According to r²SCAN+rVV10, trigonal Be2MgB2 (P-3m1) has a formation energy of 0.49 eV/atom.

At the r²SCAN+U level, Ca2Fe3Sb(PO4)6 (R3) shows an average volume per atom of 12.9 Å3/atom.

At the rev-vdW-DF2 level, NbS2 (R-3m) shows a formation energy of -1.09 eV/atom. In experiments on NbS2 (phase not stated), the formation enthalpy is -356 kJ/mol (298.15 K).

According to r²SCAN+rVV10, triclinic AlHgSi5As3 (P1) has an average volume per atom of 22.0 Å3/atom.

According to r²SCAN+rVV10, tetragonal BeBi2B2O7 (P-421m) has a formation energy of -2.18 eV/atom.

According to HSE06, TaRe5Te8 (P1) has a calculated lowest direct bandgap of 1.26 eV.

According to HSE06+D3, Ga5As5H5I2BrCl2 (Pmn21) has an average volume per atom of 22.5 Å3/atom.

According to PBEsol, tetragonal AlSc2Si2 (210) (P4/mbm) has a specific surface energy of 1.55 J m⁻².